We ran HSE06 on AsP3Sn2Zn2 (110) (No. 5) (outermost layer a half-occupied layer of Zn, subsurface As, from the bulk band edges) and found that its electron affinity (EA) is 3.66 eV.
We ran r²SCAN on the (101) surface of LaCrS3 (Pnma) (ending in S over La, from the bulk band edges) and found that its electron affinity (EA) is 4.66 eV.
We ran r2SCAN+rVV10 on stannite Cu2SiTe4Zn (101) (outermost layer a half-occupied layer of Zn, subsurface Te, from the bulk band edges) and found that its electron affinity (EA) is 4.30 eV.
When the (100) surface of Li2Ag4P6O18·2H2O (P-1) (ending in AgO2 over H, from the bulk band edges) is calculated with HSE06, the electron affinity (EA) is 2.66 eV.
When O3SrTi (101) (No. 74) (outermost layer Sr2O2, subsurface O, from the bulk band edges) is calculated with r²SCAN, the electron affinity (EA) is 1.46 eV. In experiments on O3SrTi (Pm-3m), the electron affinity is 3.9 eV.
We ran r²SCAN on GaInN2 (001) (No. 122) (outermost layer a half-occupied layer of N, subsurface InGa, from the bulk band edges) and found that its electron affinity (EA) is 5.33 eV.
When O8PdS2 (100) (No. 12) (outermost layer O, subsurface S, O and 2 O, from the bulk band edges) is calculated with r2SCAN+rVV10, the electron affinity (EA) is 7.69 eV.
When HO5SY (100) (No. 14) (outermost layer OH, subsurface O and O, from the bulk band edges) is calculated with r²SCAN, the electron affinity (EA) is 1.60 eV.
When La2O9Si3 (0001) (No. 176) (outermost layer La, subsurface 3 O, from the bulk band edges) is calculated with r²SCAN, the electron affinity (EA) is -1.97 eV.
When Ir2S4Zn (111) (No. 227) (outermost layer a half-occupied layer of Ir, subsurface Zn, from the bulk band edges) is calculated with r²SCAN, the electron affinity (EA) is 3.61 eV.
We ran HSE06 on the (0001) surface of ZrP2O6F2 (P-3m1) (ending in F over P, from the bulk band edges) and found that its electron affinity (EA) is 3.19 eV.
We ran r2SCAN+U on CoCs2F6K (001) (No. 71) (outermost layer a half-occupied layer of Cs, subsurface F, from the bulk band edges) and found that its electron affinity (EA) is 3.31 eV.